Simulation summary

[r2SCAN+rVV10] free-standing graphene with a single C vacancy, in a periodic sheet of 71 atoms: net spin magnetisation = 2 Bohr magnetons, radius of the widest straight channel through the sheet (to the nuclei) = 1.40 Å, out-of-plane buckling = 0.00 Å, largest displacement of an atom as the defect relaxes = 0.20 Å
[hybrid DFT (HSE06)] interstitial-type H defect near the boundary of non-crystalline Al2O3 on non-crystalline InGa3Zn2O8, z = 1.3 Å into a-InGa3Zn2O8 (z = 0 at interface 2), nearest bonded atoms 1 O at q = +1, 1 Ga and 1 In at q = -1 (remark: one site in one model): total spin moment in charge state +1 = 0.00 Bohr magnetons, shortest bond length of the H atom, to O, charge state +1 = 0.988 Å, IAO charge of the H atom, charge state +1 = 0.36 e
[hybrid DFT (HSE06)] H atom in an interstitial position near the boundary between orthorhombic Hf0.5Zr0.5O2(100) and amorphous SiO2, z = 1.4 Å into a-SiO2 (z = 0 at interface 2), nearest bonded atoms 1 O at q = +1, 1 Hf and 1 Zr at q = -1 (remark: one site in one model; its depth differs with its charge): total spin moment in charge state -1 = 0.00 Bohr magnetons, shortest bond length of the H atom, to Zr, charge state -1 = 1.97 Å, IAO charge of the H atom, charge state -1 = -0.25 e
[hybrid DFT (HSE06)] a Si dangling bond (backed by two Si and one O) with Sb in place of the Si near the interface of HfO2 on Si(001), 0.5 Å into the Si from interface 1, the upper (001) face of Si against HfO2 (remark: one site in one model): total spin moment in charge state 0 = 0.00 Bohr magnetons, shortest bond length of the Sb atom, to O, charge state 0 = 2.018 Å, IAO charge of the Sb atom, charge state 0 = 0.61 e
[hybrid DFT (HSE06)] P_Se point defect in unsupported puckered 2D GeSe (remark: such sites, shapes and spins missed their lab check): net spin magnetic moment (q = +1) = 0.0 Bohr magnetons, nearest-neighbour P–Ge distance in charge state +1 = 2.40 Å, Bader charge of the P atom in charge state +1 = -0.74 e, net spin magnetic moment (q = 0) = 1 Bohr magnetons, nearest-neighbour P–Ge distance in charge state 0 = 2.38 Å, Bader charge of the P atom in charge state 0 = -0.76 e
[DFT (r2SCAN)] single Ca impurity atom in glassy SiOₓ with x = 1.5, q = +1, mean over supercells (remark: the glass is a bond-switching model): total magnetic moment in the initial state of migration = 1 Bohr magnetons, first-neighbor distance of Ca at the starting point of the migration path = 2.37 Å, strain energy of the amorphous host at the initial state of the hop = 1.09 eV
[hybrid DFT (HSE06)] substitutional Cl on the Se site in freestanding 1T-SnSe2 monolayer (remark: such sites, shapes and spins missed their lab check): net spin magnetic moment (q = +1) = 0.0 Bohr magnetons, nearest-neighbour Cl–Sn distance in charge state +1 = 2.82 Å, Bader charge of the Cl atom in charge state +1 = -0.67 e
[hybrid DFT (HSE06)] Al adatom defect in free-standing monolayer MoTe2 (2H phase) (remark: such sites, shapes and spins missed their lab check): net spin magnetic moment (q = +1) = 0.0 Bohr magnetons, nearest-neighbour Al–Te distance in charge state +1 = 2.94 Å, elevation of the aluminum atom above the sheet's outer plane of atoms with charge +1 = 2.06 Å, Bader charge of the Al atom in charge state +1 = 0.75 e, nearest-neighbour Al–Te distance in charge state 0 = 2.86 Å, elevation of the aluminum atom above the sheet's outer plane of atoms with charge 0 = 1.95 Å
[hybrid DFT (HSE06)] Mo on W's site beside O on Se's site in free-standing monolayer 2H-WSe2 (remark: such sites, shapes and spins missed their lab check): net spin magnetic moment (q = 0) = 0.0 Bohr magnetons, nearest-neighbour Mo–O distance in charge state 0 = 2.08 Å, Bader charge of the Mo atom in charge state 0 = 1.19 e, nearest-neighbour O–W distance in charge state 0 = 2.04 Å, Bader charge of the O atom in charge state 0 = -1.15 e, net spin magnetic moment (q = -1) = 1 Bohr magnetons
[hybrid DFT (HSE06)] near-interfacial V_O in an amorphous Al2O3/SiO2 bilayer, both layers amorphous, 4.1 Å deep in the a-Al2O3 layer measured from interface 2, bonded to 3 Al (remark: one site in one model): total spin moment in charge state +2 = 0.00 Bohr magnetons, shortest Al···Al separation across the vacancy, charge state +2 = 3.21 Å
[hybrid DFT (HSE06)] oxygen vacancy near the interface of (0001)-oriented GaN with Al2O3, interface 2, GaN (000-1) (N face)/amorphous Al2O3, d = 1.1 Å into the Al2O3, site bonded to 3 Al atoms (remark: one site in one model): total spin moment in charge state +2 = 0.00 Bohr magnetons, shortest Al···Al separation across the vacancy, charge state +2 = 3.93 Å
[hybrid DFT (HSE06)] interstitial-type H defect near the boundary of non-crystalline HfO2 on non-crystalline InGa3Zn2O8, z = 1.4 Å into a-InGa3Zn2O8 (z = 0 at interface 1), nearest bonded atoms 1 O at q = +1, 1 In and 1 Zn at q = -1 (remark: one site in one model): total spin moment in charge state +1 = 0.00 Bohr magnetons, shortest bond length of the H atom, to O, charge state +1 = 0.971 Å, IAO charge of the H atom, charge state +1 = 0.37 e